Computed values

Task: estimate the transition-state theory on HSE06-D3(BJ)//r2SCAN+rVV10 result for the etch step (*Ge)2GeF2 + HF(g) + H2O(g) → (*Ge)GeF3 + *GeH + H2O(g) (HF breaking the Ge-Ge back bond, with H2O as the proton's relay; once the site has reacted with 1 HF) on Si$_{0.5}$Ge$_{0.5}$(100)-(2×1), with one H on each dimer atom (periodic surface cell, 1.22 nm² in area) (remark: r2SCAN+rVV10 missed its lab check on barriers; one random arrangement of the alloy).
Answer: log10 of the rate constant (s⁻¹) from the adsorbed state at 25 °C -17.4, log10 of the rate constant (s⁻¹) from the adsorbed state at 250 °C -4.8 and log10 of the rate constant (s⁻¹) from the adsorbed state at 600 °C 2.0

Task: estimate the transition-state theory on rev-vdW-DF2//r2SCAN+rVV10 result for the reaction HfCl4 → HfCl3* + Cl* at a full inhibitor layer of benzenethiol (bound by PhSH + OH* → C6H5S* + H2O; 4.2 per nm²), less one molecule per cell, on non-crystalline HfO$_2$ with 6.7 surface OH groups per square nanometer (in-plane cell area 1.19 nm², pressure of the gas 10 Pa) (remark: not checked against measurements; one patch of a glass that a learned potential made; the product can fall back, so it assumes a further step that takes 1 s; the top may be a constrained point on the way into the layer; with estimated vibrations).
Answer: log10 of net reaction events per site per second at 150 °C, disregarding competing reactions -11.9, log10 of net reaction events per site per second at 250 °C, disregarding competing reactions -12.2 and log10 of net reaction events per site per second at 350 °C, disregarding competing reactions -12.4

Q: What does LAK + Boltzmann transport with a constant mean free path give for rhombohedral palladium thallium selenide (Pd$_3$Tl$_2$Se$_2$) (space group R$\bar{3}$m, #166) (structure optimized with r2SCAN) (remark: the same calculation in r2SCAN missed its lab check)?
A: The n$_H$(295 K) from the magnitude of the mean Hall coefficient is 4.55 ×10²² cm⁻³ and the Hall mobility at 295 K divided by the mean free path in nm is 0.573 cm²/Vs.

Q: What does r2SCAN+rVV10 give for wurtzite AlN co-doped with Mg (25% of cation sites) and Ta (12.5% of cation sites) ((0001)-oriented film at -3% biaxial strain, single Al$_{30}$Mg$_{12}$Ta$_6$N$_{48}$ special quasirandom structure, monodomain)?
A: The electronic (clamped-ion) part of the piezoelectric coefficient e33 is -0.62 C/m2, the e33, ionic part is 1.88 C/m2 and the clamped-ion elastic constant C33 is 457 GPa.

Q: What does r2SCAN-D4//ωB97X-D3(BJ) give for Nb(SH)$_4$(g) dissociating to Nb(SH)$_3$(g) and SH(g) (remark: not checked against measurements)?
A: The bond dissociation energy (BDE) at 0 K is 3.52 eV.

Task: estimate the r2SCAN+rVV10 result for a neutral Al atom on Ga's site in clean GaN(0001)-2×2 with Ga adatoms, strained by +3.0% in its plane (slab model with a 1.11 nm² lateral cell).
Answer: mean length of the Al atom's bonds to the host (in an adatom's place) 2.45 Å, mean length of the Al atom's bonds to the host (in the top atomic layer (a site that bears an adatom)) 2.07 Å, mean length of the Al atom's bonds to the host (in the top atomic layer (a threefold site)) 1.87 Å, mean Al–host bond length d$_{avg}$ at a site in the third atomic layer 1.91 Å and mean length of the Al atom's bonds to the host (in the fifth atomic layer) 1.92 Å

Q: What does PBEsol (partly with r2SCAN force constants) + T-matrix and Boltzmann transport give for a $\mathrm{C_{P}}$ center in cubic GaP (q = -1, without phonon-carrier scattering) (remark: the same calculation in r2SCAN missed its lab check on dopants that give free carriers; the defect's scattering is probably a little low)?
A: The defect concentration for a 10% reduction in lattice thermal conductivity at 300 K is 2.5e+19 per cm³ and the defect concentration for a 50% reduction in lattice thermal conductivity at 300 K is 3.9e+20 per cm³.

Task: estimate the scalar-relativistic r2SCAN result for a pair of neutral B and Ta atoms in vacuum (lowest-lying state found, measured from the free-atom dissociation limit) (remark: not checked against measurements).
Answer: energy relative to the separated atoms at R = 0.45 Å 780.4 eV, energy relative to the separated atoms at R = 0.5 Å 567.7 eV and energy relative to the separated atoms at R = 0.6 Å 318.1 eV

Task: estimate the r2SCAN+rVV10 result for individual Y atom on a free-standing 1H-WS$_2$ membrane with a defect cut from its upper face by removing one W and three S atoms bonded to it (at the energy maximum along the penetration reaction coordinate).
Answer: structural deformation energy of the sheet 2.27 eV

Task: estimate the r2SCAN-D4/SMD//B3LYP-D4 with no outer waters result for the ligand substitution reaction [Ru(H$_2$O)$_6$]³⁺ + NH$_2$OH → [Ru(NH$_2$OH)(H$_2$O)$_5$]³⁺ + H$_2$O in water (ligand, in any protonation state: hydroxylamine) (remark: the same calculation in ωB97M-V/SMD missed its lab check; the method's mean absolute error on like measurements is 8.8 log units).
Answer: common logarithm of the equilibrium binding constant at 25 °C 11.6

Q: What does r2SCAN meta-GGA give for an interstitial Cu atom in organosilicate glass (SiCOH) with CH3:Si = 1:1 (charge q = 0, average of all cells) (remark: not checked against measurements; the glass is a bond-switching model; charge or spin leaves the guest in some cells; a lower path may be missing)?
A: The E$_m$ for migration 10 Å away from the lowest-energy site is 1.51 eV.

Q: What does LAK ΔSCF on r2SCAN geometries give for an In atom (neighbours O at 2.03, 2.05 and 2.05 Å; H at 1.81 Å; nearest metal Zn at 3.10 Å; 1.81 Å from the defect) at an O vacancy holding one H (charge +1; as H on metal; the missing O was bonded to 1 In, 1 Ga and 2 Zn; nearest metals In at 2.0 Å, Zn at 2.3 Å, Zn at 2.4 Å, Ga at 2.7 Å and Zn at 3.5 Å) in amorphous phase of In-Ga-Zn-O with 1:1:2 cation stoichiometry (remark: not checked against measurements; a learned potential made the glass; includes a lasting rearrangement of the glass; without the cell's charged background, about 0.2 eV higher per unit of positive charge)?
A: The In 3d BE shift vs. mean In BE of the defect-free film is 0.51 eV.

Q: What does scalar-relativistic PBE0 give for a pair of neutral Mg and Ar atoms in vacuum (lowest-lying state found, measured from the free-atom dissociation limit) (remark: not checked against measurements)?
A: The energy relative to the separated atoms at R = 1.5 Å is 11.08 eV, the energy relative to the separated atoms at R = 1.6 Å is 7.725 eV, the energy relative to the separated atoms at R = 1.8 Å is 3.937 eV, the energy relative to the separated atoms at R = 2 Å is 2.173 eV, the energy relative to the separated atoms at R = 2.2 Å is 1.290 eV and the energy relative to the separated atoms at R = 2.4 Å is 0.801 eV.

Task: estimate the LAK on r2SCAN geometries result for an O atom (bonded to 2 In and 1 Ga; 3.54 Å from the defect) at interstitial H (charge -1; as H on metal; nearest metals Ga at 1.6 Å, In at 2.7 Å, Zn at 2.8 Å, In at 3.1 Å and Ga at 3.5 Å) in amorphous phase of In-Ga-Zn-O with 2:2:1 cation stoichiometry (remark: such values missed their lab check; a learned potential made the glass; usually not the lowest form at this charge; includes a lasting rearrangement of the glass).
Answer: ¹⁷O C_Q 4.37 MHz

Q: What does ωB97M-V//r2SCAN+rVV10 give for CO$_2$ on clean α-Al$_2$O$_3$(0001) (molecular adsorption, coverage 0.73 nm⁻²)?
A: The E$_{ads}$ (negative for stable adsorption) is -1.54 eV.

Task: estimate the LAK + Landauer transport result for oxygen interstitial at the asymmetric Σ33 grain boundary ($\bar{2}$ $\bar{1}$3 5)/($\bar{3}$ $\bar{3}$ 2) in body-centered cubic molybdenum, 33.6° misorientation (site 28 of 90, sorted from most to least stable with an ML potential, 0.72 solute atoms nm⁻²) (remark: the same calculation in r2SCAN missed its lab check on pure metals' clean boundaries).
Answer: solute-induced increase in specific grain boundary resistance 0.038 fΩ m², resistance–area product (RA) 0.925 fΩ m², mean reflection coefficient for electrons arriving from the ($\bar{2}$ $\bar{1}$3 5) grain 52.3 %, mean reflection coefficient for electrons arriving from the ($\bar{3}$ $\bar{3}$ 2) grain 51.8 % and G/A (Landauer) 0.5625 ×10¹⁵ S/m²